{"formula": "glassy SiO2", "case": "one CO molecule, at one cell's lowest site, centred 3.2 Å from the nearest atom of the undisturbed glass, closest contact C to O 3.10 Å", "xc": "r2SCAN on r2SCAN+rVV10 geometries", "remark": "not checked against measurements; a learned potential made the glass", "binding energy of the dissolved species in the host (free gas as zero, negative if bound) [eV]": -0.14}